Simulation summary

NbTaO$_5$ in No. 26 (under biaxial strain of +3% in the (010) plane) was studied in RPBE, where its computed electronic band gap equals 2.5 eV.

Within PBE+D3(BJ), ScBP$_2$ in No. 156 is found to have a crystallographic density D$_x$ of 3.490 g/cc, an average nearest-neighbor distance of 2.245 Å, an a of 3.286 Å, a lattice parameter c of 17.97 Å and a mean first-shell distance at the Sc site of 2.592 Å.

anatase TiO$_2$ was studied in HSEsol, where its computed E$_g$^dir equals 3.880 eV. In the lab, it shows a smallest direct gap of 3.5 eV (anatase).

CoPtNi2Si4 in Pm was studied in PW91, where its density of states N(E) averaged over approximately E$_F$ ± 0.2 eV equals 0.281 states/eV per atom.